Within WC, 2H delafossite silver indium oxide is found to have a calculated band gap of 0.28 eV. In experiments on AgInO2 (α, delafossite, R-3m), the band gap is 1.9 eV. Within RS-DDH, Al6P5As [P-4m2] (-1.6% uniaxial strain along [001]) is found to have a calculated band gap of 2.06 eV. Within LDA (VWN), Ge2STe [Cm, No. 8] ((100) in-plane biaxial strain of +1.5%, no out-of-plane cell relaxation) is found to have a calculated band gap of 0.48 eV. Within DFT-HSE06, Hf2AlN [P63/mmc] (on the lattice of Ti2AlN) is found to have a calculated band gap of 0.00 eV. GaSnSb [P-3m1, No. 164] (uniaxial strain ∥ [1-100]: +3%) was studied in OFR2, where its calculated band gap equals 0.00 eV. Within HSE06+D3(BJ), GeAsSe [Pnna] (+3% biaxial strain in the (001) plane) is found to have a calculated band gap of 1.95 eV. Within PBEsol+SOC, Ti2NbRhAl4 [Pmmm, No. 47] is found to have a calculated band gap of 0.00 eV. CaTaNbO6 [Cm, No. 8] was studied in HSE12+SOC, where its calculated band gap equals 5.91 eV. Within DFT-PBEsol, NbRu [Pmmn, No. 59] is found to have a calculated band gap of 0.00 eV. La2GeSi [Pmc21] was studied in vdW-DF3-opt2, where its calculated band gap equals 0.00 eV. Within DFT-HSE06, TaMoSe2Te2 [P3m1, No. 156] ((0001) in-plane biaxial strain of +1.6%, no out-of-plane cell relaxation) is found to have a calculated band gap of 0.00 eV. ZnTeO4 [P2/c, No. 13] (at a pressure of 12 GPa) was studied in DFT-HSE06 (remark: doubtful: two programs disagree under PBEsol), where its calculated band gap equals 3.17 eV.